{"formula": "RuCoAl2", "sg": "P4/mmm, No. 123", "xc": "DFT (PBEsol)", "remark": "without LO-TO splitting", "ω_max(Γ) [cm-1]": 387}
{"formula": "IrCoAl2", "sg": "P21, No. 4", "xc": "DFT (PBE)", "N(E) within ~0.2 eV of EF [states/eV per atom]": 0.600}